With DFT-PBEsol, we obtain for TaNb3Se3S3 (space group Pm) a volume per atom of 18.4 Å3/atom.

Calculations on a (010)-oriented monoclinic SrInClBr2 surface (space group P21/m) (7.1 Å thick film) with DFT-HSE06 yield a computed band gap of 4.19 eV.

With vdW-DF2, we obtain for a thin (010)-oriented layer of Ag3MnF7 (roughly 11 angstroms thick, using the ordered phase's crystallographic axes, outermost silver atoms replaced by copper) an IP of 6.48 eV.

Calculations on a nanosheet of trigonal GeTe (space group P3m1) (3-layer slab) with MS0 (remark: doubtful) yield a conduction band minimum below the vacuum level of 4.39 eV. Measurements on GeTe (R3m) find an electron affinity of 4.2 eV (2e+20 carriers per cm³, from Al-Al2O3-GeTe junction, tunnelling).

With DFT-r2SCAN, we obtain for Zr_V in L10 VRh (1 of 16 replaced) a ΔE_sub of -0.46 eV.

With PBEsol+DMFT, we obtain for a (110)-oriented tetragonal ScPd5Zn4 surface (space group P4/mmm) (9.0 Å thick film) a maximum long-time d-shell magnetic moment in the paramagnetic phase of 0.000 μ_B, a largest unscreened (instantaneous) d-shell local moment of 0.646 μ_B and a m*/m_band of 1.001.

With BEEF-vdW, we obtain for a thin (100)-oriented layer of Pd7Ni5 (approx. thickness 11 Å, Au instead of the outermost Ni) a workfunction of 5.29 eV.

Calculations on Al_Pt in hexagonal BaPt (space group P63/mmc) (25% Al substitution) with DFT-r2SCAN (remark: doubtful) yield a total spin magnetic moment of the cell of 0.277 μ_B and a largest atomic spin magnetic moment of 0.026 μ_B.